Calculated properties

When a free-standing 2D crystal of ordered Hf<sub>0.8</sub>Ti<sub>0.2</sub>Se<sub>2</sub> (+1% biaxial strain in its plane) is calculated with GGA-PBEsol, the electron affinity (EA) is 5.30 eV.